First-principles data

| crystal | space group | theory | result |
|---|---|---|---|
| Ba2HfTiN4 | P4mm, #99 | r2SCAN | r2SCAN gap without SOC 1.22 eV |
| Au5Ga | Cmmm | r2SCAN | real part of the dielectric constant at a wavelength of 633 nm -12; ε″(633 nm) 10 |